Calculated properties

Q: What does ωB97M-V without VV10//ωB97X-D3(BJ) give for gaseous TaF4(NiPr2) (name: (diisopropylamido)tetrafluorotantalum) (remark: not checked against measurements)?
A: The mean static electronic polarizability is 17.9 Å³.